DFT results

According to HSE06 ΔSCF on r2SCAN+rVV10 geometries, a C atom (in C8H20HfN2; bonded to 3 H and C; one of 4 alike) of the adsorbed product of the step O-H* + O-Hf(NEt2)3* → (O)2Hf(NEt2)2* + HNEt2 (earlier: Hf(NEt2)4 binds at O-H and loses NEt2 as HNEt2) on a-SiO2 (4.1 OH/nm²) (surface concentration Γ = 0.69 nm⁻²) (remark: not checked against measurements; one small patch, and a learned potential made the glass; the surface is metastable, as it has a lower form; the product may have lower forms) has a core-level C 1s binding-energy shift (relative to C bonded to 3 H and C in gaseous Hf(NEt2)4) of -0.34 eV.